| Compound | Case | Method | Remark | log10 of the uptake selectivity for Ru(0001) over Si<sub>3</sub>N<sub>4</sub> (ratio of rates) at 150 °C | log10 of the uptake selectivity for Ru(0001) over Si<sub>3</sub>N<sub>4</sub> (ratio of rates) at 250 °C | log10 of the uptake selectivity for Ru(0001) over Si<sub>3</sub>N<sub>4</sub> (ratio of rates) at 350 °C |
|---|---|---|---|---|---|---|
| clean Ru(0001) vs. a-Si<sub>3</sub>N<sub>4</sub>, σ(NH<sub>2</sub>) = 4.3 nm⁻², σ(NH) = 4.3 nm⁻² | initial uptake of tricarbonyl(2,3-dimethylbutadiene)ruthenium after the inhibitor 3-hexyne (100 Pa; a full layer wherever it stays), precursor at 10 Pa | transition-state theory on rev-vdW-DF2//r2SCAN+rVV10 (no better than guessing on published processes) | this method missed its lab check on sticking probabilities; first steps on ideal surfaces, not a film's selectivity; one patch of a glass that a learned potential made; the slab has a lower form; this approach missed its lab check on selectivity; uptake on Ru(0001) is rough | -9.1 | -7.8 | -7.0 |